Simulation summary

## SnBaS$_2$ (#6)
r²SCAN+rVV10 results
ΔE$_{hull}$: 8 meV atom⁻¹
E$_{coh}$: 4.48 eV/atom
mass density: 4.77 g/cm^3
formation energy E$_f$ calculated with spin–orbit coupling (SOC): -1.518 eV/atom
measured: SnBaS2 (orthorhombic): density = 4.586 g/cm³ (experimental)

## RuBiSe (#14)
DFT-HSE06 results
calculated minimum vertical gap between the valence and conduction bands: 1.01 eV
calculated energy gap including spin-orbit interaction: 0.80 eV
calculated smallest same-k valence-to-conduction gap with SOC: 0.81 eV